First-principles data

Task: estimate the r²SCAN result for an In atom (bonded to 6 O; to 5 O without the defect; 2.80 Å from the defect) at interstitial H (charge -1; as a hydroxyl; nearest metals Ga at 2.3 Å, In at 2.7 Å, In at 2.8 Å, In at 2.9 Å and In at 3.1 Å) in a-InGaO (In:Ga = 3:1) (remark: not checked against measurements; a learned potential made the glass; metals trap two of the electrons, and in HSE06 such forms are almost never as stable as charge +1; includes a lasting rearrangement of the glass; without the cell's charged background, about 0.2 eV higher per unit of positive charge; with the core hole its sign may differ).
Answer: initial-state In 1s binding-energy shift (relative to its element's mean in the defect-free film) -0.31 eV and initial-state In 1s binding-energy shift (relative to the same atom without the defect) -0.32 eV

Q: What does DD-PBE0 on r2SCAN geometries give for atomic Rh incorporated interstitially in a-C:H ([H] = 36 at.%) (EF = Eg/2 above the VBM) (remark: not checked against measurements; the glass is a bond-switching model)?
A: The most stable charge state is 0.00 e.